| compound | space group | theory | result |
|---|---|---|---|
| trigonal ordered Ga0.5Al0.5N | No. 156 | PBEsol | calculated band gap 2.84 eV |
| orthorhombic Be7HgSe6Te2 | No. 38 | PET-OMAD-S (machine-learned potential) | volume 19.4 Å³ per atom |